Calculated properties

r2SCAN+rVV10 predicts that a Zn atom occupying a Cu lattice site in Al3Cu2NiZr3 [P31m] (substitution level 1/6) has a density of electronic states g(E) within roughly 0.4 eV on either side of the Fermi level of 0.460 states/eV per atom.
DFT-r2SCAN gives Zn3Au2Ni [P4/mmm] an E_form of -0.2 eV per atom.